First-principles data

According to PBEsol, L10 VIr has a density of states within about 0.2 eV of the Fermi level of 1.079 states/eV per atom, a mean Fermi velocity of 4.504 10⁵ m/s, a shear modulus (Hill average) of 136.3 GPa, a Young's modulus (Hill average) of 355.4 GPa, an elastic constant C11 of 548.0 GPa and an elastic constant C12 of 122.6 GPa.
At the r2SCAN level, monoclinic AuAl$_{2}$S$_{3}$I [Cm] shows a computed smallest direct gap of 1.832 eV.